VCaKO4 (Cmcm, no. 63)
functional: r2SCAN
mean atomic volume: 15.1 A^3/atom

InNi4Sr2As3 (P-4m2, no. 115)
functional: r2SCAN
calculated bandgap: 0.00 eV

InCo2Y2 (Immm, no. 71)
functional: r2SCAN
magnetization: 0.22 T
spin polarisation P(EF): -47 %

PaScBa2O6 (Fm-3m, no. 225)
functional: r2SCAN shifted to the HSE06 gap
direct absorption edge (α = 10 μm⁻¹): 6.14 eV
589 nm absorption coefficient due to k-conserving transitions: 0.00 per μm
limiting efficiency of a 0.5-micrometre-thick solar cell based on the direct absorption spectrum: 0.0 %

SnZn2Ba5 (I4/mcm, no. 140)
functional: r2SCAN
magnetization: 0.025 T
spin polarisation P(EF): 28 %

MgLaON (Pca21, no. 29)
functional: r2SCAN + SOC
spin-splitting energy ΔE (VB): 0.00 meV
conduction-band spin splitting: 0.00 meV
linear spin-splitting coefficient of the conduction band: 0.10 eV Å

Al5Ir6Hf (Immm, no. 71)
functional: r2SCAN
lightness in the CIE L*a*b* color space: 74
a*: 2
b* (CIELAB color): 6
chroma C*: 6

CrVB3 (Cmcm, no. 63)
functional: r2SCAN
ρλ product along the least favorable axis: 19.5 ×10⁻¹⁶ Ω m²